Task: estimate the HSE06 result for an O vacancy with added N near the interface of amorphous Hf0.5Zr0.5O2 on amorphous SiO2 (1.2 Å into the amorphous Hf0.5Zr0.5O2 from interface 1) (remark: one site in one model; shallow levels aren't counted; the passivant doesn't stay bonded at the defect; the defect moves or rebonds away from this site; includes a wider rearrangement of the stack; a more oxidized form may be more stable).
Answer: stable charge state q at EF = EV (amorphous Hf0.5Zr0.5O2) 5 e and stable charge q with the Fermi energy at the amorphous Hf0.5Zr0.5O2 conduction-band edge -1 e